GGA-PBEsol run on Be₁₇Ta₂ (R-3m), V_Be⁰ defect (10-fold site), tantalum-rich, 38 atoms/cell finished: formation energy = 1.4 eV
r²SCAN run on MgMoSe₄ (P2/c) finished: mean distance from Mo to its 6 nearest neighbours = 2.519 Å
HSE run on IrPdNi₂Si₂ (P4mm), Pd_Ni⁰ defect, 24-atom simulation cell, with respect to the elemental phases (remark: doubtful: it includes the strain energy of another functional's geometry) finished: formation energy = 0.3 eV
DFT-LDA run on Ba₂BiTaO₆ (C2/m), Mg_Bi defect, sublattice concentration 1/4 (remark: doubtful: it includes the strain energy of another functional's geometry) finished: substitution energy = -2.8 eV
SCAN+rVV10 run on Ta₃W₃Mo (R3m), V_Mo⁰ defect, 28-atom host supercell finished: density of states within about 0.4 eV of the Fermi level = 0.702 states/eV per atom
r²SCAN run on Fr₃K₂AgSbP (R3m) (remark: doubtful) finished: hole mass (harmonic mean over directions) = 1.264 m_e
r²SCAN run on Sr₂ZrSnO₆(010) (P2₁/c), thickness t = 11.5 Å finished: surface energy = 1.4 J/m2
r²SCAN run on AgAuHg₂S₂ (P-1) (remark: doubtful: two programs disagree under PBEsol) finished: mean distance from Au to its 2 nearest neighbours = 2.312 Å
GGA-PBEsol run on SrIrRh₂Ga₄ (R-3m) finished: lowest optical phonon at the zone centre (negative if imaginary) = 88.40 cm⁻¹
GGA-PBEsol run on Mg₂MnNi₃ (P6₃/mmc), V_Mn⁰ defect, 36-atom host supercell finished: density of states within about 0.4 eV of the Fermi level = 0.768 states/eV per atom, spin polarisation near the Fermi level = 7.83 %, net spin moment of the cell = 17.73 μB, largest spin moment on one atom = 2.929 μB
PET-MAD-S 1.6 (machine-learned potential) run on CsCaHClF (Pmmm) finished: shear modulus (Hill average) = 18.36 GPa, Young's modulus (Hill average) = 46.37 GPa, Poisson's ratio (Hill average) = 0.263, longitudinal speed of sound in a polycrystal = 4.257 km/s, transverse speed of sound in a polycrystal = 2.414 km/s, elastic Debye temperature = 276.7 K
PET-MAD-S 1.6 (machine-learned potential) run on Pb₃Se₂Te (P2/m), V_Pb⁰ defect (site 4 of 4), 24-atom simulation cell, with respect to the elemental phases finished: formation energy = 1.5 eV